First-principles data

o-HfO2 (space group Pca2_1, orthorhombic), lanthanum-on-hafnium substitution, charge 0, spin 1/2, about C1 symmetry, nucleus: Hf with 7 O at 2.03 to 2.27 Å, 4.01 Å from the atom with the most spin | r²SCAN on HSE06 geometries (remark: a lower, rearranged state exists; the electron may be partly the host's own) | atomic spin population (Voronoi partitioning): 0.006 electrons
hydroxylated α-cristobalite SiO2(101) with 4.9 single silanols per nm², etch step (*NH)2(*O)SiF + HF(g) + NH3(g) → (*NH)(*O)SiF2···*NH2 + NH3(g) (HF adding across the Si-N back bond, with NH3 as the proton's relay; NH in place of two of the site's O neighbours), 1.63 nm² supercell | r²SCAN+rVV10 (remark: a proton is already shared or passed in the adsorbed state) | ZPE correction to the coadsorption energy of the two reactant molecules before reaction: 0.20 eV